1. rhombohedral intermetallic NiPt3 (R-3m): r2SCAN first-neighbor distance r(Ni–Pt) 2.59 angstrom, nearest-neighbour spacing d(Pt–Pt) 2.74 angstrom
2. Sc6NbIn5 (Cmmm): r2SCAN real permittivity ε′ at 633 nm 1.1, ε″(633 nm) 22
3. PdAu3 (I4/mmm): r2SCAN bulk modulus K 161 GPa
4. tetragonal intermetallic MgNb2Ir3 (P4/mmm), Ir-193 Moessbauer spectrometry: r2SCAN mean isomer shift δ with respect to metallic iridium 0.93 mm/s
5. tetragonal vanadium silicide V3Si2 (P4/mbm): r2SCAN N(E_F) 0.59 per eV per atom
6. tetragonal intermetallic HfZrGa2 (I-4m2): r2SCAN N(E_F) including spin-orbit coupling 0.43 per eV per atom
7. monoclinic tin phosphide SnP7 (P21/c): r2SCAN + SOC SOC-induced valence-band spin splitting 0.00 meV, linear spin-splitting coefficient for holes 0.00 eV Å, spin splitting of the conduction band 0.00 meV, spin-splitting coefficient α for conduction electrons 0.00 eV Å
8. C22H30CdCl2N10O6S2 (P-1): r2SCAN+rVV10 splitting of the top two valence bands 0.03 eV